{"formula": "PdPtIn2", "sg": "P-3m1", "xc": "r²SCAN", "mass per unit volume [g/cc]": 10.86, "decomposition energy (negative if stable) [meV/atom]": 38, "E_coh [eV atom⁻¹]": 4.21, "DOS at the Fermi level [per eV per atom]": 0.33}